HfSiO4 (space group I41/amd), Zn on Hf's site, net spin 1 μB at charge -1 and 0 μB at charge -2 by HSE (remark: one charge is never the lowest (negative U); such values missed their lab check) → luminescence band width at 0 K for capture of an electron by the defect with charge -1 0.60 eV
GaAs, nitrogen-on-arsenic substitution next to a hydrogen interstitial defect (N_As–Hᵢ), spin magnetic moments of 0 and 1 μB in charge states +1 and 0, respectively by HSE (remark: such energies were too low in their lab check) → E_opt (vertical), electron photoionization to the conduction band from charge 0 0.79 eV, vertical luminescence energy for valence-band hole capture, initial defect charge 0 0.56 eV
CO-precovered Mo(110) (10.7 CO per nm²) with adsorbed CH₃CH(CH₃)OH, cell cross-section 1.12 nm^2 by RPBE//rev-vdW-DF2 (remark: the same calculation in rev-vdW-DF2 missed its lab check on clean surfaces; it binds differently on the clean surface) → adsorption energy difference from the bare surface (positive if weaker) 0.25 eV
otherwise clean Si0.5Ge0.5(001)-2×1, strained to the lattice of Si (−2.0%), reaction PH* → P* + H* (decomposition of an adsorbed fragment; the group's H moves to a surface Si atom that is two bonds from its site) bridging the two atoms of one dimer (Si and Si), 2.36 nm² cell by transition-state theory on r²SCAN+rVV10 (remark: this method missed its lab check on barriers; one random arrangement of the alloy) → log10[k(400 °C)/s⁻¹] 7.1, log10[k(600 °C)/s⁻¹] 8.4, log10[k(800 °C)/s⁻¹] 9.2, log10[k(1000 °C)/s⁻¹] 9.8
bare rutile SnO2(110), reaction Sn(dmae)2* + Hdmae(g) → Sn(dmae)3* + H* (on O) (dmae = 2-dimethylaminoethoxide) at a top Sn atom (originally bonded to 5 O), 1.29 nm² cell by r²SCAN+rVV10 (remark: not checked against measurements; a state may be metastable; crowded by its periodic images; sensitive to the slab's thickness; the last uptake includes an O atom's return to its site) → ligand uptake energy (negative = exothermic) -2.29 eV
GaN(0001) with 3 Cl per 4 outermost Ga atoms, reaction Ga* + Cl* + Htfac(g) → Ga(tfac)* + HCl(g) (tfac = trifluoroacetylacetonate) at a top Ga atom (originally bonded to 3 N and 2 Cl), 1.05 nm^2 surface supercell by RPBE//r²SCAN+rVV10 (remark: not checked against measurements; the polar slab has an unscreened field) → ligand uptake energy (negative = exothermic) 1.64 eV
HfZrO4 (space group Pc), Al on Zr's site next to interstitial H, polar orthorhombic phase, Hf and Zr in alternate (001) planes, charge -1, spin 1/2, about C1 symmetry, nucleus: Zr with 7 O at 2.06 to 2.28 Å, 3.47 Å from the atom with the most spin by DD-PBE0 on HSE06 geometries (remark: not checked against measurements; this charge is never the stable one) → CQ(⁹¹Zr) -17.8 MHz
amorphous In-Ga-Zn oxide (In:Ga:Zn = 1:3:6), Zn atom (bonded to 4 O; 2.61 Å from the defect) at an O vacancy with one H 2.9 Å away (charge -1; as H on metal; the missing O was bonded to 1 Ga and 2 Zn; the metals nearest to the vacant site are Ga at 1.5 Å, Zn at 1.7 Å, Zn at 1.8 Å, Zn at 2.7 Å and Ga at 3.3 Å) by LAK on r²SCAN geometries (remark: such values missed their lab check; a learned potential made the glass; metals trap two of the electrons, and in HSE06 such forms are almost never as stable as charge +1) → zinc-67 quadrupolar coupling C_Q 28.7 MHz
RhAl (space group Pm-3m), Sn on Rh's site, rich limits set by the pure elements or spontaneous vacancies, ignoring other compounds by optB86b-vdW on r²SCAN geometries (remark: not checked against measurements; may not be converged with the cell's size) → solution energy of Sn under Rh-rich conditions, relative to bulk Sn 4.72 eV, solution energy of Sn under Al-rich conditions, relative to bulk Sn 2.99 eV
CaF₂ (space group Fm-3m), zinc interstitial defect (Znᵢ), in the energetically most favorable arrangement on its migration route by HSE (remark: not checked against measurements) → relaxation volume ΔV_rel of the 0 charge state 23.9 Å^3
hydroxylated cubic bixbyite In₂O₃(111) (3.4 bridging OH/nm²), N atom (in C12H33HfN4; bonded to 2 C and Hf; N-C 1.45 to 1.46 Å, N-Hf 2.07 Å; one of 2 alike) of reacted Hf(NEtMe)4 (turned into C12H33HfN4 (with H from the slab, on O)), adsorption density 0.56 nm⁻² by r²SCAN on r²SCAN+rVV10 geometries (remark: other products may be lower) → initial-state Bader charge of N (no core hole) -1.28 e, Bader charge on core-ionised N, counting the hole's positive charge -1.20 e, screening electrons gained by the adsorbate with the core hole (Bader count, which overstates charge transfer) 0.16, full span of initial-state N 1s XPS shifts within the set of like atoms (highest − lowest) 0.19 eV
product complex of the gas-phase abstraction Ru(CH2CHCH2)2(cod) + OH → Ru(cyclo[CH2CH2CHCHCH2CHCHCH])(CH2CHCH2)2 + H2O, doublet; cod: 1,5-cyclooctadiene by PW6B95-D3(BJ)//ωB97X-D3(BJ) (remark: not checked against measurements) → H_rel (298 K, separated reactants as zero) -127.2 kJ/mol